In₄NPSb₂ in R3m
functional: PET-MAD-S 1.6 (machine-learned potential)
Voigt–Reuss–Hill shear modulus: 18.31 GPa
E_VRH: 49.42 GPa
C11: 73.68 GPa
C12: 42.57 GPa
C13: 38.39 GPa
C33: 113.2 GPa

SnGe5 in P21/m, +1% biaxial strain in the (001) plane
functional: MACE-MPA-0 (machine-learned potential)
V/N: 25.5 Å³/atom

AuCsSe₂ in P4/mbm
functional: r²SCAN
average electron effective mass: 0.56 m0

cubic ZrBaO₃ in Pm3̄m
functional: r²SCAN
average electron effective mass: 0.52 m0

Au₂Mo in Cmcm
functional: EAM (force field)
bulk modulus: 152 GPa

NiFeZr₄As₂ in Pm
functional: r²SCAN
heat of formation: -0.79 eV per atom

AlPdMg₂ in P4/mmm, -2.4% uniaxial strain along [100]
functional: DFT-LDA
density of states within about 0.2 eV of the Fermi energy: 0.345 states/eV per atom
mean Fermi speed: 9.100 10⁵ m/s
energy difference ΔE with respect to the unstrained lattice: 1.194 meV per atom
uniaxial stress (+ tensile, − compressive): -0.807 GPa

Cu₂UP₂O₁₀ in C2/m, +3% biaxial strain in the (010) plane, other dimensions held
functional: HSE03
total magnetic moment per atom: 0.00 μ_B/atom

SnIn₂Zr₅ in I4/mmm
functional: r²SCAN
V/N: 22.2 Å³/atom

WV₄Ti in F4̄3m
functional: PET-OMat-S (machine-learned potential)
remark: without LO-TO splitting
highest phonon wavenumber at q = 0 (without LO–TO splitting): 375 1/cm

AlPt₃ in Cmmm
functional: GGA-PBEsol
density of states within about 0.2 eV of the Fermi energy: 0.501 states/eV per atom
mean Fermi speed: 4.566 10⁵ m/s

C₂H₂N₂S₂ in Pbca, at 3 GPa
functional: GW (G0W0@r2SCAN)
remark: doubtful: the cells may differ in a second way, such as a distortion that only some of them made, so their differences needn't come from the stated change
calculated smallest direct gap: 4.648 eV

MgSn₂O₃ in Pmn2₁, +1% biaxial strain in the (001) plane
functional: BLYP
remark: doubtful
average electron effective mass: 0.54 m0

PbGeAs₂ in I4̄2d
functional: TM
remark: doubtful: it relaxed to a cell whose proportions differ from the given one's by over 8%
heat of formation: 0.09 eV per atom

Ag₂SrS₂ in C2/c
functional: SevenNet-l3i5 (machine-learned potential)
remark: without LO-TO splitting
highest phonon wavenumber at q = 0 (without LO–TO splitting): 267 1/cm

ZrS₃ in P2₁/m, -2.25% uniaxial strain along [001], other dimensions held
functional: r2SCAN+rVV10
average electron effective mass: 0.77 m0

Cd₃S₂Te in Cc
functional: GGA-PBEsol
remark: doubtful: it relaxed to a cell whose proportions differ from the given one's by over 8%
energy relative to the ordered Imm2 structure: -1.874 meV per atom

CoCs₂SeSF in Cm
functional: DFT-LDA
calculated bandgap energy: 0.65 eV

Fe₆Si in R3̄m
functional: DFT-LDA
total magnetic moment per atom: 1.65 μ_B/atom

AlIn₃Sc₂N₆ in P3m1
functional: N12
V/N: 11.2 Å³/atom

GaAuHf in P6̄2m
functional: MACE-MPA-0 (machine-learned potential)
heat of formation: -0.47 eV per atom

Pb4CdSe5 in I4/mmm
functional: BLYP
V/N: 31.5 Å³/atom

MoRaF₆ in R3̄m, +2% biaxial strain in the (11-20) plane
functional: GGA-PBEsol
maximum local spin moment: 1.674 Bohr magnetons
energy difference ΔE with respect to the unstrained lattice: 1.856 meV per atom
direction-averaged in-plane stress σip (positive for tension): 1.117 GPa

GaW₃C₂ in P6₃/mmc
functional: AM05
density of states within about 0.4 eV of the Fermi energy: 0.595 states/eV per atom

HfSnGe₂ in Pmc2₁
functional: mBEEF
remark: doubtful: it includes the strain energy of another functional's geometry
heat of formation: 0.08 eV per atom

MoWSi4 in P4/nmm
functional: GGA-PBEsol
V/N: 13.3 Å³/atom

CoNi5 in C2/m
functional: r2SCAN-L
total magnetic moment per atom: 0.83 μ_B/atom

Mo6InSi in P4/mmm, on the lattice of Mo6AlSi
functional: r²SCAN
density of states within about 0.2 eV of the Fermi energy: 0.766 states/eV per atom
C11: 259.0 GPa
C12: 338.0 GPa
C13: 227.9 GPa
C33: 322.6 GPa
C44: 80.38 GPa

zinc-blende BeTe, +2.4% uniaxial strain along [110]
functional: HSE
V/N: 22.6 Å³/atom

Hg₃BeS₄ in P4̄3m
functional: GGA-PBEsol
remark: doubtful
mean high-frequency relative permittivity: 9.902
direction-averaged n(0): 3.147

C₄H₇N₃S₂ in P2₁/c
functional: rVV10
lowest zone-centre optic mode frequency (negative when imaginary): 24.29 1/cm

Bi₂Sn₂InTl in Cm
functional: HSE
remark: doubtful: it includes the strain energy of another functional's geometry
heat of formation: 0.11 eV per atom